Calculated properties

r2SCAN run on AlGaP2 [Cm], Cm order with 44% unlike pairs finished: unit-cell parameter a = 14.33 angstrom, unit cell dimension b = 3.852 angstrom, unit-cell parameter c = 9.204 angstrom, crystallographic density D_x = 3.233 g/cm3, average nearest-neighbor distance = 2.362 angstrom, ∠(a, c) of the conventional cell = 105.8 deg
PBE run on Ge7Sn3 [Cm] finished: unit-cell parameter a = 14.10 angstrom, unit cell dimension b = 4.250 angstrom, unit-cell parameter c = 10.49 angstrom, crystallographic density D_x = 5.236 g/cm3, average nearest-neighbor distance = 2.562 angstrom, ∠(a, c) of the conventional cell = 119.2 deg
PBE run on Cd2ZnS2Se [P3m1] finished: unit-cell parameter a = 4.130 angstrom, unit-cell parameter c = 10.25 angstrom, crystallographic density D_x = 4.750 g/cm3, average nearest-neighbor distance = 2.511 angstrom
PBEsol run on N3PW [Amm2] finished: unit-cell parameter a = 2.755 angstrom, unit cell dimension b = 5.340 angstrom, unit-cell parameter c = 9.056 angstrom, crystallographic density D_x = 6.402 g/cm3, average nearest-neighbor distance = 1.710 angstrom, min. W–1NN distance = 2.013 angstrom